HSE06 predicts that an O atom (bonded to 1 H at 0.98 Å, 1 Ga at 1.99 Å and 1 In at 2.20 Å; bonded to the added H; 5.3 Å into the amorphous InGaZn4O7 from the interface) at Al on Zn's site with added H (charge +2; 3.6 Å into the amorphous InGaZn4O7 from the interface) in a stack of non-crystalline HfO₂ layer over a non-crystalline InGaZn₄O₇ underlayer (remark: one small model of the interface) has a q_O (IAO, ground state) of -0.79 e.

r²SCAN+rVV10//rev-vdW-DF2 predicts that the reaction TiF4* → TiF3* + F* on Al-terminated γ-TiAl(110) precovered with 3.7 CH3CH(CH2)CH3 per nm² (lateral cell area: 1.37 nm²) (remark: the same calculation in rev-vdW-DF2 missed its lab check on clean surfaces' barriers; the surface itself rearranges; may include a further rebuilding of the surface; the slab's lower magnetic state isn't used) has an activation barrier relative to the adsorbed reactant of 0.91 eV and a transition-state energy relative to that on the clean surface, both referenced to the gas phase of 0.27 eV.

r²SCAN on r²SCAN+rVV10 geometries predicts that a surface Cl atom (bonded to Al, and to Zr of the adsorbate; 0.1 Å below the adsorbate-free surface's top heavy atom) beside the adsorbed product of the step O-H* + Zr(NMe2)4 → O-Zr(NMe2)3* + HNMe2 on α-Al₂O₃(0001) chlorinated to 5.1 terminal Cl and 5.1 bridging OH per nm² (adsorbate coverage of 0.73 per nm²) (remark: the product may have lower forms) has a Q_Bader of Cl (ground state) of -0.76 e and a final-state Bader charge of Cl, including the core-hole charge of -0.02 e.

r2SCAN predicts that Rh_i in amorphous Ta₄N₅ (geometry-optimized from the largest cavities, site average) (remark: not checked against measurements; a learned potential made the glass; an estimate, as the glass settled further at some sites; the glass settled further at some sites) has a heat of solution relative to bulk Rh of 0.31 eV.

r2SCAN gives an O atom (bonded to 1 Ga and 2 Zn; 2.88 Å from the defect) at an O vacancy holding two H (charge 0; as two H on metals; the missing O was bonded to 1 In and 3 Zn; nearest metals Zn at 1.8 Å, In at 1.9 Å, Zn at 2.0 Å, Zn at 3.2 Å and Zn at 3.2 Å) in reduced-density amorphous InGaZnO₄ (ρ = 4.75 g cm⁻³) (remark: such values missed their lab check; a learned potential made the glass; includes a lasting rearrangement of the glass) a ¹⁷O quadrupolar coupling constant C_Q of 5.11 MHz and an EFG asymmetry parameter η of 0.45.

r2SCAN predicts that an O atom (bonded to 1 Ga and 2 Zn; 3.33 Å from the defect) at interstitial H (charge +1; as a hydroxyl; nearest metals Zn at 2.4 Å, Zn at 2.6 Å, Zn at 2.8 Å, Ga at 2.9 Å and In at 3.0 Å) in a-InGaZnO (In:Ga:Zn = 1:1:2) (remark: such values missed their lab check; a learned potential made the glass; includes a lasting rearrangement of the glass) has a ¹⁷O quadrupolar coupling constant C_Q of 4.95 MHz and an EFG asymmetry parameter η of 0.26.

RPBE gives H in bcc W (at the Σ7 (321)[1̄11] STGB) (1.06 solutes per nm² of boundary) (remark: the same calculation in r2SCAN missed its lab check) an impurity segregation energy at its preferred segregation site, relative to its preferred site in bulk tungsten (negative if bound) of -0.96 eV.

HSE06 predicts that interstitial hydrogen in amorphous indium germanium oxide (In:Ge = 5:1) (simulation cell of 155 atoms, sample ID 1, Fermi level at the conduction band bottom, energies vs. ½H₂) (remark: a learned potential made the glass; not checked against measurements) has a formation energy of the energetically most favourable site, charge +1 of -1.09 eV and a defect formation energy at the lowest-energy site (q = -1, only the hydride counted for q = -1) of 1.27 eV.

LDA on r²SCAN+rVV10 geometries gives a Pbcn ZrO₂ (100) slab in vacuum (6 cation layers) (1 adsorbed HF per face per 29 Å² surface unit cell, indices based on a 5.0 × 5.6 × 5.2 Å unit cell) (remark: not checked against measurements) a total energy of the corresponding bulk phase relative to the bulk m-phase (P21/c) of 198.1 meV per cation.

r2SCAN gives K at an interstitial site in CaF₂ in Fm3̄m (remark: this charge state isn't settled) a nearest-neighbour K–F distance, charge state 0 of 2.37 Å.

ωB97M-V/C-PCM//B3LYP-D4 predicts that H₂O₂(aq) oxidation of the Si–C bond of the SiC or SiCO cluster model Si(OH)F₂–CH₂SiH₃ (stepwise oxidative pathway, 1 M etchant, 3 added explicit waters) (remark: this method missed its lab check) has a G_rel of the reactant complex (RC) at 25 °C, with the infinitely separated reactants set to zero of 24.3 kJ mol⁻¹, a free energy ΔG of the reaction intermediate referenced to infinitely separated reactants (adduct, 25 °C) of 68.0 kJ mol⁻¹ and a G(product complex) − G(separated reactants) at 25 °C of -300.0 kJ mol⁻¹.

LC-ωPBE-D3(BJ)/SMD//B3LYP-D4 predicts that the aqueous oxidation of the Si-Si bond of Si(OH)3-SiH2PH2 (a cluster model of phosphorus-doped silicon) by peracetic acid (stepwise oxidative pathway, 1 M etchant, 3 added explicit waters) (remark: this method missed its lab check) has a Gibbs free energy of activation ΔG‡ at 25 °C for the greatest climb from the reactants or any previously reached minimum of 89.3 kJ mol⁻¹ and a log10 of the per-bond transition state theory rate in s⁻¹ at 25 °C in 1 M etchant of -2.8.

TASK predicts that Hf on Si's site near the interface of Si4O5N2 on Si(001) (1.7 Å into the amorphous Si4O5N2 from interface 2, at a site bonded to 1 N + 3 O) (remark: one site in one model; shallow levels aren't counted) has a thermodynamically stable charge state across the entire band gap of Si of 0.00 e.

PBE0-D3(BJ)/SMD//B3LYP-D4 gives the aqueous cleavage of the Si-N bond of Si(CH3)3-NHSiH3 (a cluster model of SiCN) by H3PO4 with H3O⁺ (3 further explicit waters, etchant at 1 mol/L, its parts already together, direct path with no adduct) (remark: this method missed its lab check; ωB97M-V's Si-N barriers are far below those from measured etch rates) a Gibbs free energy of activation ΔG‡ at 25 °C for the greatest climb from the reactants or any previously reached minimum of 36.8 kJ mol⁻¹ and a log₁₀(k_TST/s⁻¹) per bond (25 °C, [preassociated etchant] = 1 M) of 6.3.

optB88-vdW//rev-vdW-DF2 gives the surface reaction CH₂C(O)CHCCH_ads → CH₂C(O)CHCC_ads + H_ads on RuAl(110), Al/Ru termination (remark: not checked against measurements) a ΔrE for separately adsorbed species of -0.11 eV.

r²SCAN+rVV10 predicts that the •Si≡Si3 defect near the SiO₂/Si(001) interface in model 3 (0.8 Å into the Si from interface 2, total charge 0, reaction: Si• + HCl → Si-Cl + H) (remark: one path at one site in one model; the start was held apart, and is no minimum; the released atom ends up bonded, not free; may include a change elsewhere in the stack; not checked against measurements) has an initial-state energy relative to the isolated neutral dangling bond and gas-phase HCl of 0.53 eV.

r²SCAN + T-matrix gives Fe on C's site in 3C-SiC in F-43m (charge +1, 1 unpaired electron, Fe relaxed off the site, like an interstitial beside a vacancy) (remark: not checked against measurements; the defect's scattering is probably a little low; a charged defect's resonance can depend on the cell's size; leaves out scattering by the defect's spin or reorientation) a lowest resonant phonon-scattering frequency, sharp or broad, from the scattering phase shifts of 3.8 THz.

PBEsol gives Mg at an interstitial site in zinc-blende AlSb (charge state +2) a nearest-neighbor Mg–Al distance (4 Al atoms) of 2.85 Å, a spring constant along the Mg–Al axis for each of the 4 nearest Al atoms of 2.2 eV/Å², a nearest-neighbor Mg–Sb distance (6 Sb atoms) of 3.08 Å and a spring constant along the Mg–Sb axis for each of the 6 nearest Sb atoms of 1.0 eV/Å².

ωB97M-V/SMD//B3LYP-D4 predicts that H₂O₂-mediated oxidation of the silicon model compound SiH(SiH₃)₂–H at the Si–H bond in aqueous solution (stepwise oxidative pathway, 1 M etchant, 2 added explicit waters) (remark: this method missed its lab check; the change with temperature is unreliable) has a Gibbs free energy of activation ΔG‡ at 80 °C for the greatest climb from the reactants or any previously reached minimum of 150.8 kJ mol⁻¹ and a log10 of the per-bond transition state theory rate in s⁻¹ at 80 °C in 1 M etchant of -9.4.

PBEsol on r²SCAN geometries gives Rh_i in amorphous Nb₂O₅ (defect charge +2, EF at mid-gap, mean over cells (lowest-energy site in each)) (remark: not checked against measurements; a learned potential made the glass) a heat of solution relative to bulk Rh of 0.71 eV and a solution energy relative to an isolated Rh atom of -5.96 eV.

r²SCAN with half a core hole predicts that an O atom (neighbours Ga at 1.93 Å (which has 5 O), Zn at 2.08 Å (5 O), In at 2.18 Å (6 O), In at 2.34 Å (6 O)) in a-InGaZnO (In:Ga:Zn = 3:1:1) (sample 7, generated by quenching, no defect introduced, smeared by 1 eV, energy axis anchored to the peak position measured for ZnO) (remark: not checked against measurements; a learned potential made the glass) has an O K-edge absorption cross section at the 1st of 5 peaks of 0.96 Mb, an O K-edge absorption cross section at the 2nd of 5 peaks of 0.86 Mb, an O K-edge XAS peak height (absolute cross section, 3rd of 5 peaks) of 0.83 Mb, a σ_peak (O K-edge, peak 4 of 5) of 0.88 Mb and a σ_peak (O K-edge, peak 5 of 5) of 0.46 Mb.

optB88-vdW//rev-vdW-DF2 predicts that the surface reaction N₂O_ads → NO_ads + N_ads on Mo(110) with 10.7 × 10¹⁴ cm⁻² of preadsorbed O (lateral cell area: 1.12 nm²) (remark: the same calculation in rev-vdW-DF2 missed its lab check on clean surfaces' barriers; the layer rearranges into a higher form than its reference, and a lower one may exist; an adsorbed state may be short-lived; it may split as it lands; the layer has a lower arrangement that the search missed; the barrier may be far too high, as the path may not begin at the reactant's lowest pose; the barrier may be far too high, as the top wasn't joined to the reactant; no saddle, as the path falls straight to the products) has a barrier along the proposed path, relative to the adsorbed reactant of 0.62 eV.

rev-vdW-DF2 predicts that the reaction Ni(dmap)2(g) → Ni(s) + Hdmap(g) + CH3N(CH3)CH2C(CH3)O(g) (Hdmap: 1-dimethylamino-2-propanol, dmap: 1-dimethylamino-2-propoxide) (remark: this method missed its lab check, putting depositions too far uphill) has a reaction energy without zero-point or thermal corrections of 0.12 eV, a Gibbs reaction energy at 200 °C, all gases at 1 bar each of -1.15 eV, a Gibbs reaction energy at 300 °C, all gases at 1 bar each of -1.39 eV and a Gibbs reaction energy at 400 °C, all gases at 1 bar each of -1.63 eV.

r²SCAN+rVV10 gives a neutral In atom on Si's site in clean Si(001)-(2×1) surface, εxx = εyy = +1.5% (lateral cell area of 2.44 nm²) (remark: a bare dimer is flat rather than buckled in some state; on this stretched face a flat dimer may be lower) a mean bond distance from In in the top atomic layer to neighbouring host atoms of 2.57 Å, a mean In–host bond length in the third atomic layer (between the dimer rows) of 2.56 Å, an average In bond length to host neighbours, layer 4 (between dimer rows) of 2.56 Å, a mean distance from indium in the sixth atomic layer to its bonded host neighbours of 2.54 Å and a mean bond length of In to its host neighbors in the ninth layer of 2.54 Å.